Computed values

Within r2SCAN molecular dynamics, one impact of a neutral 25 eV Ar atom on rearranged amorphous Si3N4 with NH2 and NH groups (incident along the normal, on a line that passes 1.12 Å from N 4.2 Å below the top and 0.41 Å from Si 5.2 Å below the top, slab at 0 K) (remark: the total energy wasn't well conserved; one trajectory, not a mean; a learned potential made the glass) is found to have a maximum E_recoil over all Si atoms of the slab of 1.58 eV, a maximum E_recoil over all N atoms of the slab of 5.10 eV and a maximum E_recoil over all H atoms of the slab of 0.24 eV.